Compound & Symmetry & Method & Absorption of a small sphere in water (400 to 700 nm) [μm²/μm³] & Absorption of a small sphere in water (700 to 1350 nm) [μm²/μm³] \\
\hline
cubic Ir2CuGa & Fm-3m & r2SCAN meta-GGA & 17 & 7.0 \\
Ca4AuSn3 & P4/mmm & r2SCAN meta-GGA & 30 & 3.5 \\
monoclinic Ti4Nb3Mo4 & C2/m & r2SCAN meta-GGA & 12 & 3.8 \\
CuS2 & Pa-3 & r2SCAN meta-GGA & 11 & 26 \\
orthorhombic ordered Ba0.5Sr0.5Pd5 & Pmmm & r2SCAN meta-GGA & 19 & 4.6 \\
orthorhombic ordered PtIn0.5Ga0.5 & Pmmn & r2SCAN meta-GGA & 16 & 7.1 \\
orthorhombic V4FeRu3 & Pmmm & r2SCAN meta-GGA & 7.2 & 4.0 \\
orthorhombic CuAgAu4 & Cmmm & r2SCAN meta-GGA & 31 & 1.3 \\
tetragonal LaSc2Zn3 & P4/mmm & r2SCAN meta-GGA & 17 & 6.5 \\
cubic CaMn7O12 & - & r2SCAN+U & 12 & 20 \\
rhombohedral ScTlPo2 & R-3m & r2SCAN+rVV10 & 6.5 & 0.83 \\
cubic CaLaAg4 & F-43m & r2SCAN meta-GGA & 33 & 5.4 \\
orthorhombic La2Ni5Si3 & Ibam & r2SCAN meta-GGA & 22 & 6.2 \\
RhAs & Pnma & r2SCAN meta-GGA & 12 & 4.9 \\
orthorhombic TaVB4 & Immm & r2SCAN meta-GGA & 20 & 2.9 \\
tetragonal YbCu4Al8 & I4/mmm & r2SCAN meta-GGA & 8.3 & 3.3 \\
orthorhombic Mg2Rh & Cmcm & r2SCAN meta-GGA & 21 & 4.7 \\
orthorhombic PdPt3In & Pnma & r2SCAN meta-GGA & 15 & 3.8 \\
orthorhombic Sc2Rh5In & Pbam & r2SCAN meta-GGA & 11 & 5.9 \\
tetragonal CaYB12 & P4/mmm & r2SCAN meta-GGA & 4.1 & 21 \\
tetragonal BaSr2LaRh & P4/mmm & r2SCAN meta-GGA & 32 & 9.1 \\
hexagonal ScMoC2 & P63/mmc & r2SCAN meta-GGA & 13 & 6.5 \\
NiRhZnSn & F-43m & r2SCAN meta-GGA & 22 & 9.1 \\
rhombohedral Ba2Pd6SbP & R-3m & r2SCAN meta-GGA & 21 & 7.1 \\